Calculated properties

compound, symmetry, theory, remark, formation energy [eV per atom]
tetragonal TiPtGeSi, "P4mm, #99", hybrid DFT (HSE06), doubtful: it includes the strain energy of another functional's geometry, -0.5
rhombohedral GaFe3Mn2S8, "R-3m, #166", MACE-MPA-0 (machine-learned potential), -, -0.4
tetragonal In2CuAgS4, "I-42m, #121", DFT (PBEsol), -, -0.5
orthorhombic MgLi2I4, "Cmmm, #65", DFT (r2SCAN), -, -1.5
orthorhombic HgTa3N, "Cmcm, #63", DFT (PBEsol), -, -0.5
tetragonal CoRh2Sb, -, SevenNet-l3i5 (machine-learned potential), -, -0.2
rhombohedral SrAu4As2, "R-3m, #166", mBEEF, -, -0.4
rhombohedral Al5Ni2Co2Ru, "R3m, #160", DFT (LDA), doubtful: it includes the strain energy of another functional's geometry, -0.7
trigonal Sn2V2S7Se, "P3m1, #156", rVV10, -, -0.6
rhombohedral Al3Ga3InSb7, "R3m, #160", DFT (r2SCAN), -, -0.2
orthorhombic Ru2LuGeC, "Cmcm, #63", hybrid DFT (HSE06), -, -0.6
orthorhombic In4NP2As, "Pmm2, #25", mBEEF, -, -0.1